DFT results

monoclinic Bi$_{2}$Sb$_{2}$STe$_{5}$ (Cm, No. 8), two-dimensional structure, 1 monolayer by DFT (LDA) -> ionization potential (IP) 5.23 eV
tetragonal Cr$_{2}$B (I4/mcm, No. 140) by DFT (r2SCAN) -> enthalpy of formation -0.22 eV atom⁻¹
hexagonal TaVB$_{4}$ (P6/mmm, No. 191), (11-20)-oriented surface, slab thickness = 9.1 Å by optB88-vdW (remark: doubtful: it includes the strain energy of another functional's geometry) -> surface energy γ 2.89 J/m²
Rh4CuNiAl6 (C2/m) by DFT (r2SCAN) -> mean separation ⟨d⟩ between copper and its 8 closest neighbors 2.565 Å, mean separation ⟨d⟩ between nickel and its 8 closest neighbors 2.557 Å
trigonal MoVSe$_{2}$Te$_{2}$ (P3m1, No. 156), Sb$_{\mathrm{Mo}}$ center, 1 of 4 replaced by rVV10 -> DOS near E$_{F}$ (about ±0.4 eV) 0.597 states/eV per atom, DOS spin polarization near E$_{F}$ -9.16 %, total spin magnetic moment of the cell 3.643 μB, largest atomic spin magnetic moment 0.915 μB
trigonal TaW$_{3}$Se$_{7}$Te (P3m1, No. 156), V$_{\mathrm{Se}}^{0}$ center (site 6 of 7), supercell size: 48 atoms by rev-vdW-DF2 -> DOS near E$_{F}$ (about ±0.4 eV) 0.288 states/eV per atom
triclinic ScSb$_{3}$Se$_{4}$Te$_{2}$ (P1, No. 1), V$_{\mathrm{Sb}}^{0}$ center (site 3 of 3), supercell size: 30 atoms by r2SCAN+D3(BJ) -> average outward movement of the atoms coordinating the defect site -0.010 Å, maximum host-atom displacement Δr$_{max}$ 0.150 Å
monoclinic RhNbO$_{4}$ (P2/c, No. 13), (010)-oriented surface, slab thickness = 5.7 Å by DFT-PBEsol -> surface energy γ 1.52 J/m²
orthorhombic YPd$_{2}$Ga (Pnma, No. 62) by WC -> calculated band gap 0.00 eV
monoclinic La$_{6}$Sb$_{3}$As$_{2}$Te (C2/m, No. 12) by r2SCAN+SOC -> DOS near E$_{F}$ (about ±0.4 eV) 0.251 states/eV per atom
tetragonal ScNiC$_{2}$ (P4/nmm, No. 129), (100)-oriented surface, slab thickness = 5.0 Å by hybrid DFT (HSE06) (remark: doubtful: it includes the strain energy of another functional's geometry) -> surface energy γ 2.11 J/m²
orthorhombic SrCaSn$_{2}$O$_{6}$ (Pmn2$_{1}$, No. 31), Cl$_{\mathrm{O}}$ center (site 4 of 4), 1 of 24 replaced by WC (remark: doubtful: it includes the strain energy of another functional's geometry) -> energy of substitution 3.08 eV